r2SCAN+rVV10 run on Co_3 cluster on 1L-MoTe₂, lowest flat-lying form (remark: the program warned about an electronic state; the flat form isn't level) finished: shortest Co-Co distance in the cluster = 2.32 Å, shortest distance to a surface Te atom = 2.40 Å, q_B(cluster) = 0.30 e, cluster-projected net spin moment, Hirshfeld scheme = 5.0 μB, cluster–substrate binding energy excluding the relaxation of the detached cluster (positive = bound) = 3.53 eV
r2SCAN+rVV10 run on Co_3 on TiN(111) where O fully occupies the sites of the next N layer and one O in three carries H, lowest flat-lying form (remark: an idealized termination) finished: shortest Co-Co distance in the cluster = 2.16 Å, shortest distance to a surface O atom = 1.89 Å, q_B(cluster) = 0.92 e, cluster-projected net spin moment, Hirshfeld scheme = 6.2 μB, cluster–substrate binding energy excluding the relaxation of the detached cluster (positive = bound) = 2.85 eV
r2SCAN+rVV10 run on adsorbed 2-atom Co cluster on hydroxylated monoclinic-phase HfO₂(1̄11) carrying 2.3 terminal and 2.3 bridging OH per nm², lowest flat-lying form finished: shortest Co-Co distance in the cluster = 2.24 Å, shortest distance to a surface O atom = 1.92 Å, q_B(cluster) = 0.31 e, cluster-projected net spin moment, Hirshfeld scheme = 4.1 μB, cluster–substrate binding energy excluding the relaxation of the detached cluster (positive = bound) = 3.38 eV
r2SCAN+rVV10 run on Co_2 adsorbed on pristine rutile TiO₂(110), lowest flat-lying form (remark: an atom lies within the surface; the lowest form lies wholly beneath the top layer; depends on the slab's thickness) finished: shortest Co-Co distance in the cluster = 3.05 Å, shortest distance to a surface O atom = 1.98 Å, q_B(cluster) = 1.95 e, cluster-projected net spin moment, Hirshfeld scheme = 3.8 μB, cluster–substrate binding energy excluding the relaxation of the detached cluster (positive = bound) = 5.44 eV